Computed values

According to DFT-r2SCAN, O-vacancy defect near the interface of an amorphous Al2O3 film on amorphous InGaZn4O7 (site in the amorphous InGaZn4O7 film, 3.8 Å off interface 2, bonds to 1 gallium, 1 indium and 1 zinc) (remark: one site in one model; a metastable level in HSE06; the glass itself may hold the carrier; the defect moves or rebonds away from this site; a nearby site is lower; a lower state of another sort isn't counted; not converged with the cell's size; a lower structure may be missing; the same calculation in HSE06 missed its lab check) has a transition level above valence band of amorphous InGaZn4O7 (+2/+1) of 0.93 eV.

According to HISS, O-vacancy defect near the interface of an amorphous HfO2 film on amorphous InGaZn4O7 (6.7 Å from interface 1 in a-InGaZn4O7, coordinated by 2 Ga and 1 Zn) (remark: one site in one model; one charge is only metastable; not converged with the cell's size; a lower structure may be missing; the same calculation in HSE06 missed its lab check) has a transition level above valence band of amorphous InGaZn4O7 (+2/+1) of 4.73 eV.